Computed values

At the HSE06 level, CdCl2-type NiI2 shows a calculated bandgap energy of 2.5 eV. Measurements on it find an optical gap of 1.25 eV.
According to r2SCANh, beta-RuP4 (space group P-1, triclinic) (on the r2SCAN structure) has a calculated bandgap energy of 1.9 eV. As measured, it has a band gap of 0.64 eV (h, triclinic, powder, 400 to 550 K, thermal gap, twice the resistivity activation energy, resistivity vs temperature).